Calculated properties

Q: What does MS2 give for Cd₃MgS₂Te₂ in Pmm2 (+0.8% biaxial strain in the (100) plane)?
A: The hole effective mass m_h* harmonically averaged over directions is 0.324 mₑ.

Task: estimate the DFT (r2SCAN) result for CuFeCl3Br in P1 (remark: doubtful).
Answer: hole effective mass m_h* harmonically averaged over directions 2.701 mₑ

Q: What does DFT (r2SCAN) give for In₆O₁₂W in R3̄ (+3.6% shear strain between [1-100] and [0001])?
A: The hole effective mass m_h* harmonically averaged over directions is 2.615 mₑ, the ΔE vs. the undeformed cell is 4.083 meV per atom and the σ_shear is 2.937 GPa.

Task: estimate the SCAN result for NaAl2TaO6 in R-3 (remark: doubtful).
Answer: hole effective mass m_h* harmonically averaged over directions 2.421 mₑ

Q: What does TASK give for As₂Br₂MoW in P3m1 (-1% biaxial strain in the (0001) plane)?
A: The hole effective mass m_h* harmonically averaged over directions is 2.278 mₑ.

Task: estimate the DFT-PBEsol result for AlSbSn in P3̄m1.
Answer: hole effective mass m_h* harmonically averaged over directions 0.069 mₑ

Task: estimate the DFT (r2SCAN) result for MgNa2SnS4 in P-42m (on the lattice of MgAg2SnS4) (remark: doubtful: two programs disagree under PBEsol).
Answer: hole effective mass m_h* harmonically averaged over directions 1.701 mₑ

Q: What does DFT (LDA) give for 3R-MoSe₂ in R3m (+1% uniaxial strain along [0001])?
A: The hole effective mass m_h* harmonically averaged over directions is 1.054 mₑ.
Measurements on MoSe2 (phase not stated) find a hole mass of 0.75 m_e (monolayer, spin-resolved, heavier of two spin-split valence bands).

Q: What does r2SCAN+D3(BJ) give for Sc₄Se₃Te₃ in R3̄m?
A: The hole effective mass m_h* harmonically averaged over directions is 0.332 mₑ.

Task: estimate the DFT (r2SCAN) result for K₂Sb₂Se₃Te in P1.
Answer: hole effective mass m_h* harmonically averaged over directions 1.470 mₑ

Q: What does PBEsol+D3(BJ) give for CMg₂ in Fm3̄m (-1.5% biaxial strain in the (001) plane)?
A: The hole effective mass m_h* harmonically averaged over directions is 0.694 mₑ, the ΔE vs. the undeformed cell is 5.856 meV per atom and the avg. in-plane stress (+ = tension) is -4.865 GPa.

Task: estimate the DFT (r2SCAN) result for Be3N2 in P63/mmc (-1.5% biaxial strain in the (0001) plane).
Answer: hole effective mass m_h* harmonically averaged over directions 0.786 mₑ, ΔE vs. the undeformed cell 6.165 meV per atom and avg. in-plane stress (+ = tension) -9.572 GPa

Task: estimate the DFT-PBEsol result for BeCd₃SeTe₃ in Amm2.
Answer: hole effective mass m_h* harmonically averaged over directions 0.195 mₑ

Q: What does DFT (r2SCAN) give for C₁₃H₁₁Br₂N₂Sb in Cm (remark: doubtful)?
A: The hole effective mass m_h* harmonically averaged over directions is 4.920 mₑ.

Q: What does optB88-vdW give for Ag₃AuO₈Zn₂ in P1̄?
A: The hole effective mass m_h* harmonically averaged over directions is 2.664 mₑ.

Task: estimate the DFT (LDA) result for MoO₆Pb₃ in C2/m.
Answer: hole effective mass m_h* harmonically averaged over directions 0.607 mₑ

Q: What does rVV10 give for C₄H₁₀Te in P1 (remark: doubtful)?
A: The hole effective mass m_h* harmonically averaged over directions is 3.647 mₑ.

Q: What does DFT (r2SCAN) give for BaO₈TiV₂ in P3̄m1 (remark: doubtful)?
A: The hole effective mass m_h* harmonically averaged over directions is 2.160 mₑ.

Task: estimate the DFT-PBEsol result for CaO₆SrZr₂ in P4/mmm (remark: doubtful).
Answer: hole effective mass m_h* harmonically averaged over directions 1.243 mₑ

Q: What does EV93 give for CdMgTe₄Zn₂ in Amm2?
A: The hole effective mass m_h* harmonically averaged over directions is 0.309 mₑ.

Q: What does AM05 give for GeLi₂Se₄Sr in I4̄2m (at 1 GPa)?
A: The hole effective mass m_h* harmonically averaged over directions is 0.611 mₑ.

Q: What does WC give for HfO₈Zr₃ in C222 (on the lattice of HfTi3O8)?
A: The hole effective mass m_h* harmonically averaged over directions is 0.951 mₑ.

Task: estimate the rSCAN result for AlCsSe₂ in C2/c.
Answer: hole effective mass m_h* harmonically averaged over directions 1.504 mₑ

Q: What does DFT (r2SCAN) give for AlNbO₆Pb₂ in Fm3̄m (-1.2% uniaxial strain along [110])?
A: The hole effective mass m_h* harmonically averaged over directions is 0.444 mₑ, the ΔE vs. the undeformed cell is 1.579 meV per atom and the σ_uniaxial (tensile > 0) is -3.246 GPa.

Task: estimate the vdW-DF2 result for smithsonite (ZnCO3) in R-3c.
Answer: hole effective mass m_h* harmonically averaged over directions 1.880 mₑ

Task: estimate the DFT (r2SCAN) result for AlGa₂N₄Sc in Pm (+4.5% shear strain between [100] and [010]) (remark: doubtful).
Answer: hole effective mass m_h* harmonically averaged over directions 1.284 mₑ

Task: estimate the DFT (r2SCAN) result for CaGeO₈S₂ in R3̄m.
Answer: hole effective mass m_h* harmonically averaged over directions 1.390 mₑ

Q: What does rVV10 give for C₅H₆N₂O₅ in P1̄ (at 3 GPa)?
A: The hole effective mass m_h* harmonically averaged over directions is 1.950 mₑ.

Task: estimate the BEEF-vdW result for SiSn in I-4 (-1.6% biaxial strain in the (001) plane).
Answer: hole effective mass m_h* harmonically averaged over directions 0.081 mₑ, ΔE vs. the undeformed cell 4.521 meV per atom and avg. in-plane stress (+ = tension) -1.653 GPa

Q: What does PBEsol+D3 give for Au2ClF3 in P-1?
A: The hole effective mass m_h* harmonically averaged over directions is 1.542 mₑ.

Q: What does DFT-PBEsol give for LuN₄O₂Ta₂Y in Fmm2?
A: The hole effective mass m_h* harmonically averaged over directions is 0.304 mₑ and the optical transition energy (median) is 4.386 eV.

Q: What does r2SCAN+rVV10 give for Ga₂Mg₃O₆ in R3m (remark: doubtful)?
A: The hole effective mass m_h* harmonically averaged over directions is 2.596 mₑ.